Computed values

| Crystal | System | Method | Sb–O interatomic distance [Å] | Sb–F interatomic distance [Å] | Fluorine–antimony–oxygen angle [°] |
|---|---|---|---|---|---|
| gaseous SbOF | name: fluorooxoantimony | ωB97X-D3(BJ) | 1.780 | 1.916 | 103 |